r2SCAN predicts that an O vacancy in a stack of monoclinic HfO2(010) between Mo(110) electrodes (6.6 Å from the electrode's outer plane at interface 2, in the monoclinic HfO2, at a site bonded to 4 Hf, 9.4×10¹³ per cm²) (remark: one site in one model; only metastable here; not checked against measurements) has an E_form (E_F = electrode Fermi level, μ referenced to molecular O2) of 6.72 eV, an O scavenging energy, site to electrode interstitial (negative if favorable) of 5.95 eV and an interface segregation energy of O from this site, nearer interface (negative if favourable) of 1.80 eV.

HSE06 predicts that a Ga vacancy near the interface of Si3N4 on the polar faces of Al0.25Ga0.75N (5.8 Å into the Al0.25Ga0.75N from interface 1, the metal face, (0001), of Al0.25Ga0.75N against Si3N4, at a site bonded to 4 N, Fermi level at the VBM of Al0.25Ga0.75N, against α-Ga) (remark: one site in one model; the defect moves or rebonds away from this site; a hybrid's energy for a metal is a doubtful reference; not checked against measurements) has a formation energy of the defect with charge q = +4 of 3.98 eV, a formation energy of the defect with charge q = +3 of 4.20 eV and a formation energy of the defect with charge q = +2 of 5.40 eV.

HISS predicts that an interstitial H atom (H_i) in rhombohedral LaAlO3 (total magnetic moment 1 μB for q = 0 and 0 μB for q = -1) (remark: one charge is never the lowest (negative U); one vibration describes it poorly; from an extrapolated curve; such barriers missed their lab check, and real ones can be far lower) has a classical barrier to electron trapping by the defect in charge state 0, from configuration-coordinate curves of 0.00 eV.

RPBE on r2SCAN geometries gives Ti at a substitutional site (Ti_Au) in Au [Fm-3m] (remark: not checked against measurements; a moment differs between the k-meshes) a heat of solution of Ti from bulk titanium of -0.93 eV.

DD-r2SCAN gives a C–Ti defect pair (C_Si–Ti_Si) in β-Si3N4 (spin-polarized, total moment 1 μB at charge state +1 and 0 μB at charge state 0, not the lowest-energy structure but a metastable one at charge state 0) (remark: such barriers missed their lab check, and real ones can be far lower) a classical hole trapping barrier from configuration-coordinate potential energy curves, defect charge 0 before capture of 0.21 eV and an activation barrier for capture of a hole at charge 0, Marcus model of 0.16 eV.

DD-PBE0 on HSE06 geometries predicts that a substitutional Sr impurity at the Al site (Sr_Al) in wurtzite AlN [P63mc] (charge +2, spin 3/2, about Cs symmetry, nucleus: Al with 4 N at 1.87 to 1.92 Å, 1.92 Å from the atom with the most spin) (remark: the ground state is unsure) has a ²⁷Al C_Q of 7.80 MHz and a net unpaired spin inside the atomic Voronoi polyhedron of -0.005 electrons.

PBEsol ΔSCF on r2SCAN geometries gives a Bi–C defect pair (Bi_Ge–C_Ge) in α-Ge (at the measured lattice, charge -1, atom: C with 3 Ge at 1.98 to 2.00 Å, part of the defect) (remark: such values missed their lab check; one k-point can split like atoms by about 0.3 eV; less sure, as charge may have moved towards the hole) a C 1s core-level binding energy shift relative to substitutional C on the Ge site in charge state 0 of -1.34 eV.

LAK with a full core hole on r2SCAN geometries gives an O atom (neighbours Ga at 1.84 Å (which has 4 O), Ga at 1.89 Å (4 O), In at 2.20 Å (5 O); 2.44 Å from the defect) at an O vacancy (charge +2; the missing O was bonded to 3 Ga; nearest metals Ga at 2.1 Å, Ga at 2.6 Å, Ga at 2.7 Å, Ga at 3.1 Å and Ga at 3.4 Å) in In-Ga-O in the amorphous phase (In:Ga at. ratio 1:5) (1 eV broadening applied, energy calibrant: measured ZnO peak) (remark: not checked against measurements; a learned potential made the glass; includes a lasting rearrangement of the glass) an O K-edge absorption cross section at the 1st of 3 peaks of 1.63 Mb, an O K-edge XANES peak height (absolute cross section, 2nd of 3 peaks) of 0.85 Mb and an O K-edge absorption cross section at the 3rd of 3 peaks of 0.43 Mb.

rev-vdW-DF2 predicts that the band of the Ga-O stretch of OH bonded to Ga and W (mixed with the antisymmetric W-F stretch of F bonded to W; Ga-F stretch of F bonded to Ga and W; one mode per cell) at the reacting site before the step O-H* + O-WF5* → (O)2WF4* + HF (earlier: WF6 binds at O-H and loses F as HF) on OH-terminated amorphous InGaZnO4 (6.9 OH nm⁻²) (1.2 nm² supercell) (remark: such values missed their lab check in r2SCAN+rVV10; one small patch, and a learned potential made the glass) has an ω_harm of 557 cm-1.

HSE06 at r2SCAN's lattice predicts that a Ge–Si defect pair (Ge_Al–Si_Al) in corundum (Al2O3) (charge -2, C3 symmetry, local vibrational mode: the highest of 2, 2-fold degenerate) (remark: its lab check passed, but had no case like this) has a harmonic vibrational wavenumber of 993 cm-1.

r2SCAN gives a substitutional fluorine impurity (F_O) in an amorphous oxide of Ga and Zn in the atomic ratio 5:1 (for E_F at the conduction band minimum and ½F2 and ½O2 reservoirs, at the oxygen site formerly bound to gallium at 1.84, 1.88 and 1.90 Å) (remark: a learned potential made the glass; not checked against measurements; one site in one model) a formation energy at charge +1 of -0.02 eV.

r2SCAN gives a substitutional Fe impurity at the Ti site (Fe_Ti) in anatase TiO2 (total magnetic moment 4 μB for q = +2 and 3 μB for q = +1) (remark: the same atoms are lower as another defect; the spin is unsure; the host itself traps this carrier about as well; this method missed its lab check) a (2+/1+) level relative to the valence band maximum of 0.10 eV and a (2+/1+) level's depth below the conduction band minimum of 2.42 eV.

r2SCAN with half a core hole gives an O atom (neighbours Ga at 1.83 Å (which has 5 O), Ga at 1.88 Å (5 O), Zn at 1.91 Å (4 O)) in amorphous Ga-Zn oxide (Ga:Zn = 2:1) (defect-free, quenched sample 7, 1 eV broadening, energy scale calibrated to ZnO's measured peak) (remark: not checked against measurements; a learned potential made the glass) an O K-edge absorption cross section at the 1st of 2 peaks of 1.30 Mb and an O K-edge XANES peak height (absolute cross section, 2nd of 2 peaks) of 0.65 Mb.

ωB97M-V/SMD//B3LYP-D4 with no outer waters gives aqueous [Cu(C6H4N3)2]⁻ (linear, singlet, ligand bound by 2 ring N; ligand, in any protonation state: benzotriazole) an IAO charge on Cu of 0.65 e and a mean intrinsic atomic orbital charge per benzotriazole ligand of -0.83 e.

RPBE//rev-vdW-DF2 gives Si2H6(ads) → SiH3SiH2(ads) + H(ads) on Si-terminated Mo3Si(110), PF3-precovered at 3.7 nm⁻² (1.35 nm² surface supercell) (remark: the layer rearranges into a higher form than its reference, and a lower one may exist) a reverse barrier height, E_b,rev, from products at infinite separation on the surface of 0.38 eV, a TS energy vs. gas-phase reactant of 0.41 eV and a transition-state energy relative to that on the clean surface, both referenced to the gas phase of 1.02 eV.

rev-vdW-DF2//r2SCAN+rVV10 gives pyridine adsorbed on bare 4H-SiC(11-20) (associative (non-dissociative) adsorption at 0.93 nm⁻²) (remark: the same calculation in r2SCAN+rVV10 missed its lab check) an E_ads (negative for stable adsorption) of -3.65 eV.